crystal	case	functional	remark	result
bare Cu(100) slab	N atom (in FN; bonded to F, and to 4 Cu of the surface) of reacted NF3 (split into FN (on Cu) and 2 × F (on Cu)), adsorbed at an areal density of 0.99/nm²	r2SCAN+rVV10	other products may be lower	bonded N–F distance 1.46 Å; bond length between adsorbate N and surface Cu 1.97 Å; height relative to the topmost heavy atom of the surface before adsorption 0.9 Å
bare Pd(111) slab	N atom (in F2N; bonded to 2 F, and to Pd of the surface) of reacted NF3 (split into F2N (on Pd) and F (on Pd)), adsorbed at an areal density of 0.95/nm²	r2SCAN+rVV10	other products may be lower	bonded N–F distance 1.41 Å; bond length between adsorbate N and surface Pd 1.96 Å; height relative to the topmost heavy atom of the surface before adsorption 2.1 Å